Simulation summary

Calculations on trigonal Nb3KRb2O9 (P3m1) with CAM-B3LYP (remark: doubtful: it includes the strain energy of another functional's geometry) yield an energy of mixing ΔE_mix (reference states: KNbO3 and RbNbO3, both in space group R3m) of 2.705 meV atom⁻¹.